| Compound | Space group | System | Theory | Magnetic moment [μ_B/atom] |
|---|---|---|---|---|
| Co3Ru | P63/mmc | (0001) surface, 4.0 Å film | r²SCAN | 1.7 |